Calculated properties

1. SiC (P63mc, #186), W_Si at the C-core 90° Shockley partial in the basal plane, 4H polytype, Burgers vector 1/3⟨1-100⟩, line along ⟨11-20⟩, glide plane (0001), core structure: glide set, with the single-period reconstruction, one defect per 12.3 Å of line: HSE06 on r2SCAN geometries (remark: not checked against measurements) equilibrium charge state q at the dislocation core for EF = E_VBM + Eg/2 0.00 e, thermodynamically stable defect charge state in bulk, midgap Fermi level 1 e, core-site defect level (+2/0) above bulk Ev 0.80 eV, (+2/+1) transition level above the bulk valence band maximum for the defect in bulk material 1.03 eV, (+1/0) transition level above the bulk valence band maximum for the defect in bulk material 1.69 eV, (0/-1) transition level above the bulk valence band maximum for the defect in bulk material 3.13 eV